First-principles data

Crystal & Symmetry & System & Theory & Result & experiment \\
\hline
hexagonal cadmium selenide & - & - & r²SCAN+rVV10 & bulk elastic modulus 54 GPa & bulk modulus 53.7 GPa (wurtzite) \\
alpha-zinc phosphide & P4$_{2}$/nmc, tetragonal & temperature: 900, bands: hse06, carriers: holes, doping: 19 & strained cells' levels (r²SCAN, without spin-orbit coupling) & hole deformation potential Ξ$_{h}$ 2.5 eV & - \\
ZrTa2S6 & P-31m & - & r²SCAN+rVV10 & shear modulus 32 GPa; Young's modulus E 77 GPa & - \\
gadolinium copper oxide Gd$_{3}$CuO$_{6}$ & P-1, triclinic & - & r²SCAN+U & ΔH$_{f}$ -3.02 eV/atom & - \\
Nb5Ga2Si & I4/mcm & - & DFT (PBEsol) & bulk elastic modulus 190 GPa & - \\
calcium thorium germanide Ca$_{3}$ThGe$_{4}$ & Pmm2, orthorhombic & - & r²SCAN, with independent particles & imaginary part of the film's refractive index at 365 nm 2.62; n (film, λ = 365 nm) 2.79 & - \\
yttrium rhodium oxide Y$_{3}$RhO & I4/mcm, tetragonal & - & r2SCAN meta-GGA & volume 20.2 A^3/atom & - \\
yttrium titanium niobium nitride Y$_{2}$TiNb$_{3}$N$_{8}$ & Cm, monoclinic & - & r2SCAN meta-GGA & magnetic moment 0.00 Bohr magnetons per atom & - \\
bismuth scandium telluride BiScTe$_{3}$ & Pnma, orthorhombic & temperature: 600, bands: hse06, carriers: holes, doping: 19 & AMSET without the carriers' screening of phonons (r²SCAN's bands fitted to HSE06's, with spin-orbit coupling) & S (AMSET, p = 10¹⁹ cm⁻³, T = 600 K) 398 uV/K; maximum p-type power factor at 600 K from AMSET 6.7 μW/(cm K²); (S²σ)_max for hole doping along the highest-PF axis (AMSET, T = 600 K) 17.8 μW/(cm K²); AMSET p-type PF_best/PF_worst at 600 K and the optimal doping for the best axis 14.5; maximum p-type thermoelectric figure of merit at 600 K (assumed κ$_{L}$) 0.33 & - \\
strontium carbide Sr$_{2}$C$_{3}$ & I-43d, cubic & wavelength: 633, thickness: 10 & DFT (PBEsol) & reflectivity R(λ = 633 nm) 64 %; −Re(ε)/Im(ε) at a wavelength of 633 nm 1.69; L* value 56; CIE a* 57; CIE 1976 colour parameter b* 41; chroma 70 & - \\
LaNb7O19 & P321 & (10-10) surface & r2SCAN meta-GGA & surface energy per unit area 1.12 J/m² & - \\
Cs$_{3}$AgZnGaSb$_{3}$ & P-6, hexagonal & temperature: 800 & PET-MAD corrected by r²SCAN+rVV10 & thermal expansion anisotropy (α$_{max}$ − α$_{min}$ along the cell axes) from 300 K to 800 K in MD with a DFT-corrected potential 31.0 ppm/°C & - \\
(BF$_{3}$)(PF$_{3}$) & P1, triclinic & - & BSE on r²SCAN & linear dichroism in P K-edge XAS 1.88 Mb; E$_{CBM}$ − E$_{peak}$ for the first P K-edge XANES peak (BSE) 7.0 eV & - \\
AlSiP & P3m1, trigonal & - & r²SCAN+rVV10 & effective electron mass m$_{n}$* in the direction of lowest mass 0.33 m0; electron effective mass in the heaviest direction 0.37 m0; energy separation to the next conduction band at the CBM 0.46 eV; smallest splitting between the lowest and next conduction bands near the conduction band minimum 0.45 eV; splitting between the spin-up and spin-down conduction band minima 0.00 eV; effective hole mass m$_{h}$* along the direction of smallest mass 0.37 m0 & - \\
Mg$_{6}$BiSbN$_{2}$ & Fm-3m, cubic & - & r²SCAN+rVV10 & volume 16.5 A^3/atom & - \\
Hf4MoN2 & I4/mmm & - & DFT (PBEsol) & magnetic moment 0.00 Bohr magnetons per atom & - \\